Compound, Case, Method, Remark, ω_harm (lowest mode of the band) [1/cm], max. harmonic freq. in the band [1/cm]
"silicon (001) (clean, 2x1 reconstruction)", "band of the Si-H stretch of SiH2 bonded to Cl and Ge (2 modes per cell) at the reacting site after the step SiH3Cl(g) → SiH2Cl* + H* (at the two atoms of one dimer (bare Si and bare Ge)), 2.4 nm² per periodic cell", r²SCAN+rVV10, the product may have lower forms, 2197, 2231